According to G0W0@r2SCAN, before the exciton, monoclinic GeSc2Te4 in C2/m has a calculated G₀W₀ quasiparticle gap (excitonic effects neglected) of 0.99 eV.
At the rev-vdW-DF2 level, La(CN2)F in Cmcm shows a ΔEf of -1.80 eV atom⁻¹.
According to DFT-r2SCAN, a (111) slab of CdSb-type zinc monoantimonide has a surface formation energy of 0.40 J/m2.
At the r2SCAN+rVV10 level, rhombohedral CdGa4Sb4Se in R3m shows a net spin moment of 0.00 Bohr magnetons per atom.
According to DFT-PBEsol, ErAu2In in Fm-3m (wavelength: 350, thickness: 10) has a yellowness (b*) of 21, a CIE 1976 a,b chroma of 21, a fraction of incident solar radiation absorbed by a flat surface of 28 %, a T_vis (daylight, 10 nm thick film) of 39 %, a hyperbolic bandwidth of 0.00 eV and a difference in reflectivity between polarization directions at a wavelength of 350 nm of 0 points.
According to DFT-r2SCAN, a (001) slab of triclinic La7Nb3O30W4 in P-1 has a surface formation energy of 0.51 J/m2.
At the r2SCANh level, K2NaGaAs2 in Ibam shows a net spin moment of 0.00 Bohr magnetons per atom.
At the DFT-r2SCAN level, tetragonal Ca4GdSe5 in I4/m shows a calculated density of 4.61 g cm⁻³, an energy relative to competing phases of 26 meV per atom, a cohesive energy (E_coh) of 4.74 eV atom⁻¹ and a N(EF) of 0.24 per eV per atom.
At the r2SCAN+rVV10 level, the (100) surface of Cd3BeTe4 in P-43m shows a surface formation energy of 0.50 J/m2.
According to DFT-r2SCAN, trigonal O9Sc4V2 in P-3c1 (remark: the magnetic order is undecided) has a maximum local moment m_max of 1.48 μB and a μ0M of 0.28 T.
At the DFT-r2SCAN level, MgCd2Te3 in Cc shows a r2SCAN electron-phonon coupling constant λ at a doping of 0.05 holes per atom of 0.228, a logarithmic average phonon frequency ω_log at 0.05 holes per atom in r2SCAN of 6.3 meV, an anisotropic Tc at a doping of 0.05 holes per atom (r2SCAN) of 0.0 K and a superconducting critical temperature Tc at a hole concentration of 0.05 per atom in r2SCAN of 0.0 K.
At the Boltzmann equation in PET-OMat, on a structure that the potential relaxed and DFT didn't level, ε-iron monosilicide (temperature: 300) shows an average phonon broadening relative to mode frequency at 300 K from the BTE with a machine-learning force field of 0.61 %, a relative coherence contribution to the lattice thermal conductivity at 300 K (BTE, machine-learned potential) of 0.89 %, a fractional four-phonon scattering rate Γ4/Γ_tot of heat-carrying phonons at 300 K from the Boltzmann transport equation (BTE) using an ML interatomic potential of 3.6 % and a mean free path above which phonons carry half of the heat at 300 K (Boltzmann transport, machine-learned potential) of 33.4 nm.